Calculated properties

When HgBi2 (Fmmm) is calculated with MACE-MPA-0 (machine-learned potential), the formation enthalpy is 0.0 eV atom⁻¹. We ran GGA-PBEsol on TiGe3O8 (Pmmm) (remark: doubtful: it includes the strain energy of another functional's geometry) and found that its formation enthalpy is -2.1 eV atom⁻¹. We ran LDA on In3GaSe2S2 (R3m) (remark: doubtful: it includes the strain energy of another functional's geometry) and found that its formation enthalpy is -0.6 eV atom⁻¹. We ran r2SCAN+D3(BJ) on ZrSnS4 (P-3m1) and found that its formation enthalpy is -1.2 eV atom⁻¹.